DFT results

Formula  System  Theory  Remark  Kinetic energy distribution (KED) fraction for the B atom in the defect  Normalized kinetic energy distribution (KED) weight in the mode for a neighboring N atom 1.63 Å away from the defect's B  Normalized kinetic energy distribution (KED) weight in the mode for a neighboring N atom 1.70 Å away from the defect's B  Normalized kinetic energy distribution (KED) weight in the mode for a neighboring N atom 1.65 Å away from the defect's B  Normalized kinetic energy distribution (KED) weight in the mode for a neighboring N atom 1.67 Å away from the defect's B  Angle of the mode eigenvector to the crystallographic c axis at the defect's boron atom [°]
hexagonal GaN  pair made of boron on the gallium site and tin on the gallium site, charge +1, C1 symmetry, local vibrational mode: the 2nd highest of 7  r²SCAN  may lie within the host's longitudinal optical band  0.35  0.14  0.08  0.05  0.04  35